DFT results

| Crystal | Space group | System | Theory | Remark | Result |
|---|---|---|---|---|---|
| silicon-I | - | V_{Si}-mediated Ga_{Si} diffusion, path: the lowest for long-range travel, charge 0 | DFT-HSE06 | the same calculation in r2SCAN missed its lab check | migration volume ΔVm = ∂Em/∂P -10.1 Å³; biaxial strain sensitivity of the activation energy for migration, (001) plane, tension positive, signed minimum over orientations 64 meV/%; biaxial strain sensitivity of the activation energy for migration, (001) plane, tension positive, signed maximum over orientations 85 meV/%; (∂Em/∂ε)_min over orientations, uniaxial stress along [110], tension positive -43 meV/%; largest (most positive) strain coefficient of the migration energy among orientations, under uniaxial tension along [110] 122 meV/% |
| body-centered cubic molybdenum | - | V_{Mo}-mediated Cu_{Mo} diffusion, path: the lowest for long-range travel | DFT-PBEsol | this method missed its lab check | migration volume ΔVm = ∂Em/∂P -0.5 Å³; biaxial strain sensitivity of the activation energy for migration, (110) plane, tension positive, signed minimum over orientations -39 meV/%; biaxial strain sensitivity of the activation energy for migration, (110) plane, tension positive, signed maximum over orientations 51 meV/%; (∂Em/∂ε)_min over orientations, uniaxial stress along [100], tension positive -13 meV/%; largest (most positive) strain coefficient of the migration energy among orientations, under uniaxial tension along [100] 13 meV/% |
| diamond-cubic Ge | Fd-3m | Ga migration by the interstitial mechanism, path: the lowest for long-range travel, charge +1 | DFT-HSE06 | the same calculation in r2SCAN missed its lab check | migration volume ΔVm = ∂Em/∂P 4.4 Å³; dE_m/dε for in-plane biaxial strain, (001) plane (ε > 0 in tension) -26 meV/%; (∂Em/∂ε)_min over orientations, uniaxial stress along [110], tension positive -55 meV/%; largest (most positive) strain coefficient of the migration energy among orientations, under uniaxial tension along [110] 30 meV/% |
| wurtzite gallium nitride | No. 186 | migration of the magnesium interstitial, path: the lowest for long-range travel, charge +2 | DFT-PBEsol | a rival form or path lies close; not checked against measurements | migration volume ΔVm = ∂Em/∂P 5.2 Å³; dE_m/dε for in-plane biaxial strain, (001) plane (ε > 0 in tension) -167 meV/%; strain coefficient of the migration energy under uniaxial tension along [100] -56 meV/% |
| face-centered cubic iridium | - | vacancy-mediated vanadium diffusion on the iridium sublattice, path: the lowest for long-range travel | DFT-r2SCAN | a rival form or path lies close; the same calculation in PBEsol missed its lab check | migration volume ΔVm = ∂Em/∂P 3.2 Å³; biaxial strain sensitivity of the activation energy for migration, (111) plane, tension positive, signed minimum over orientations -183 meV/%; biaxial strain sensitivity of the activation energy for migration, (111) plane, tension positive, signed maximum over orientations -86 meV/%; (∂Em/∂ε)_min over orientations, uniaxial stress along [100], tension positive -153 meV/%; largest (most positive) strain coefficient of the migration energy among orientations, under uniaxial tension along [100] 26 meV/% |
| monoclinic hafnium oxide | - | migration of the potassium interstitial, path: the lowest for long-range travel along one line, charge +1 | DFT-HSE06 | a rival form or path lies close; not checked against measurements | migration volume ΔVm = ∂Em/∂P 8.4 Å³; dE_m/dε for in-plane biaxial strain, (001) plane (ε > 0 in tension) -118 meV/%; strain coefficient of the migration energy under uniaxial tension along [100] -83 meV/% |
| BN (boron nitride) | No. 216 | migration of the ruthenium interstitial, path: the lowest for long-range travel, charge +1 | DFT-HSE06 | a rival form or path lies close; not checked against measurements | migration volume ΔVm = ∂Em/∂P -1.0 Å³; biaxial strain sensitivity of the activation energy for migration, (001) plane, tension positive, signed minimum over orientations -1 meV/%; biaxial strain sensitivity of the activation energy for migration, (001) plane, tension positive, signed maximum over orientations 103 meV/%; (∂Em/∂ε)_min over orientations, uniaxial stress along [110], tension positive -145 meV/%; largest (most positive) strain coefficient of the migration energy among orientations, under uniaxial tension along [110] 162 meV/% |
| Rh (rhodium) | No. 225 | V_{Rh}-mediated Cr_{Rh} diffusion, path: the lowest for long-range travel | DFT-PBEsol | this method missed its lab check | migration volume ΔVm = ∂Em/∂P 2.4 Å³; biaxial strain sensitivity of the activation energy for migration, (111) plane, tension positive, signed minimum over orientations -91 meV/%; biaxial strain sensitivity of the activation energy for migration, (111) plane, tension positive, signed maximum over orientations -31 meV/%; (∂Em/∂ε)_min over orientations, uniaxial stress along [100], tension positive -100 meV/%; largest (most positive) strain coefficient of the migration energy among orientations, under uniaxial tension along [100] 25 meV/% |
| ordered Hf0.5Zr0.5O2 | No. 7 | migration of the iron interstitial, an ordered alloy, path: the lowest for long-range travel along one line, charge 0 | DFT-HSE06 | a rival form or path lies close; not checked against measurements | migration volume ΔVm = ∂Em/∂P 2.6 Å³ |
| C | Fd-3m | Ga migration by the interstitial mechanism, path: the lowest for long-range travel along one line, charge +1 | DFT-HSE06 | a rival form or path lies close; the same calculation in r2SCAN missed its lab check | migration volume ΔVm = ∂Em/∂P -1.6 Å³; biaxial strain sensitivity of the activation energy for migration, (001) plane, tension positive, signed minimum over orientations 10 meV/%; biaxial strain sensitivity of the activation energy for migration, (001) plane, tension positive, signed maximum over orientations 117 meV/%; (∂Em/∂ε)_min over orientations, uniaxial stress along [110], tension positive -330 meV/%; largest (most positive) strain coefficient of the migration energy among orientations, under uniaxial tension along [110] 340 meV/% |
| 4H-silicon carbide | No. 186 | migration of the gold interstitial, path: the lowest for long-range travel within one plane, charge +1 | DFT-PBEsol | a rival form or path lies close; not checked against measurements | migration volume ΔVm = ∂Em/∂P 2.8 Å³; dE_m/dε for in-plane biaxial strain, (001) plane (ε > 0 in tension) -157 meV/%; (∂Em/∂ε)_min over orientations, uniaxial stress along [100], tension positive -113 meV/%; largest (most positive) strain coefficient of the migration energy among orientations, under uniaxial tension along [100] 28 meV/% |
| zinc-blende gallium phosphide | No. 216 | migration of the arsenic interstitial, path: the lowest for long-range travel, charge -1 | DFT-HSE06 | a rival form or path lies close; not checked against measurements | migration volume ΔVm = ∂Em/∂P -0.5 Å³; biaxial strain sensitivity of the activation energy for migration, (001) plane, tension positive, signed minimum over orientations -42 meV/%; biaxial strain sensitivity of the activation energy for migration, (001) plane, tension positive, signed maximum over orientations 93 meV/%; (∂Em/∂ε)_min over orientations, uniaxial stress along [110], tension positive -24 meV/%; largest (most positive) strain coefficient of the migration energy among orientations, under uniaxial tension along [110] 115 meV/% |
| zinc-blende indium phosphide | - | migration of the lithium interstitial, path: the lowest for long-range travel, charge +1 | DFT-PBEsol | the same calculation in r2SCAN missed its lab check | migration volume ΔVm = ∂Em/∂P 1.4 Å³; dE_m/dε for in-plane biaxial strain, (001) plane (ε > 0 in tension) -5 meV/%; (∂Em/∂ε)_min over orientations, uniaxial stress along [110], tension positive -9 meV/%; largest (most positive) strain coefficient of the migration energy among orientations, under uniaxial tension along [110] 3 meV/% |
| α-alumina | No. 167 | V_{Al}-mediated Ge_{Al} diffusion, path: the lowest for long-range travel within one plane, charge -2 | DFT-HSE06 | a rival form or path lies close; not checked against measurements | migration volume ΔVm = ∂Em/∂P 1.9 Å³; dE_m/dε for in-plane biaxial strain, (001) plane (ε > 0 in tension) 77 meV/%; (∂Em/∂ε)_min over orientations, uniaxial stress along [100], tension positive -20 meV/%; largest (most positive) strain coefficient of the migration energy among orientations, under uniaxial tension along [100] 71 meV/% |
| C54 titanium disilicide | No. 70 | migration of the fluorine interstitial, path: the lowest for long-range travel along one line | DFT-PBEsol | a rival form or path lies close; not checked against measurements | migration volume ΔVm = ∂Em/∂P -0.3 Å³; dE_m/dε for in-plane biaxial strain, (001) plane (ε > 0 in tension) 26 meV/%; strain coefficient of the migration energy under uniaxial tension along [100] 45 meV/% |
| hcp cobalt | No. 194 | V_{Co}-mediated Mg_{Co} diffusion, path: the lowest for long-range travel | RPBE | a rival form or path lies close; this method missed its lab check | migration volume ΔVm = ∂Em/∂P 1.7 Å³; dE_m/dε for in-plane biaxial strain, (001) plane (ε > 0 in tension) -11 meV/%; (∂Em/∂ε)_min over orientations, uniaxial stress along [100], tension positive -40 meV/%; largest (most positive) strain coefficient of the migration energy among orientations, under uniaxial tension along [100] 52 meV/% |
| Cu (copper) | No. 225 | V_{Cu}-mediated Cr_{Cu} diffusion, path: the lowest for long-range travel | DFT-PBEsol | a rival form or path lies close; this method missed its lab check | migration volume ΔVm = ∂Em/∂P 1.6 Å³; biaxial strain sensitivity of the activation energy for migration, (111) plane, tension positive, signed minimum over orientations -23 meV/%; biaxial strain sensitivity of the activation energy for migration, (111) plane, tension positive, signed maximum over orientations -19 meV/%; (∂Em/∂ε)_min over orientations, uniaxial stress along [100], tension positive -64 meV/%; largest (most positive) strain coefficient of the migration energy among orientations, under uniaxial tension along [100] 35 meV/% |
| MnP-type nickel monosilicide | No. 62 | V_{Ni}-mediated Ru_{Ni} diffusion, path: the lowest for long-range travel along one line | RPBE | a rival form or path lies close; not checked against measurements | migration volume ΔVm = ∂Em/∂P 2.9 Å³; dE_m/dε for in-plane biaxial strain, (001) plane (ε > 0 in tension) -16 meV/%; strain coefficient of the migration energy under uniaxial tension along [100] 20 meV/% |
| bcc tungsten | - | V_{W}-mediated Co_{W} diffusion, path: the lowest for long-range travel | DFT-r2SCAN | the same calculation in PBEsol missed its lab check | migration volume ΔVm = ∂Em/∂P 0.0 Å³; biaxial strain sensitivity of the activation energy for migration, (110) plane, tension positive, signed minimum over orientations -53 meV/%; biaxial strain sensitivity of the activation energy for migration, (110) plane, tension positive, signed maximum over orientations 57 meV/%; (∂Em/∂ε)_min over orientations, uniaxial stress along [100], tension positive -3 meV/%; largest (most positive) strain coefficient of the migration energy among orientations, under uniaxial tension along [100] 2 meV/% |
| hcp ruthenium | No. 194 | V_{Ru}-mediated Cr_{Ru} diffusion, path: the lowest for long-range travel | RPBE | a rival form or path lies close; the same calculation in PBEsol missed its lab check | migration volume ΔVm = ∂Em/∂P 2.3 Å³; dE_m/dε for in-plane biaxial strain, (001) plane (ε > 0 in tension) -66 meV/%; (∂Em/∂ε)_min over orientations, uniaxial stress along [100], tension positive -51 meV/%; largest (most positive) strain coefficient of the migration energy among orientations, under uniaxial tension along [100] 13 meV/% |
| monoclinic zirconia | No. 14 | migration of the carbon interstitial, path: the lowest for long-range travel within one plane, charge -2 | DFT-r2SCAN | energies and stresses disagree on it; not checked against measurements | migration volume ΔVm = ∂Em/∂P -0.4 Å³ |
| InGaZnO4 (IGZO) | No. 10 | migration of the sulfur interstitial, with its cations ordered, path: the lowest for long-range travel along one line, charge +2 | DFT-HSE06 | a rival form or path lies close; not checked against measurements | migration volume ΔVm = ∂Em/∂P 4.7 Å³; dE_m/dε for in-plane biaxial strain, (001) plane (ε > 0 in tension) 135 meV/%; strain coefficient of the migration energy under uniaxial tension along [100] 59 meV/% |
| monoclinic gallium oxide | - | migration of the nitrogen interstitial, path: the lowest for long-range travel along one line, charge +3 | DFT-PBEsol | a rival form or path lies close; not checked against measurements | migration volume ΔVm = ∂Em/∂P -0.1 Å³; dE_m/dε for in-plane biaxial strain, (001) plane (ε > 0 in tension) -45 meV/%; strain coefficient of the migration energy under uniaxial tension along [100] 19 meV/% |
| α-quartz SiO2 | P3221 | N migration by the vacancy mechanism, path: the lowest for long-range travel along one line, on O's site, paired with a vacancy of O, charge -1 | DFT-HSE06 | a rival form or path lies close; not checked against measurements | migration volume ΔVm = ∂Em/∂P -10.4 Å³; dE_m/dε for in-plane biaxial strain, (001) plane (ε > 0 in tension) 88 meV/%; (∂Em/∂ε)_min over orientations, uniaxial stress along [100], tension positive -12 meV/%; largest (most positive) strain coefficient of the migration energy among orientations, under uniaxial tension along [100] 127 meV/% |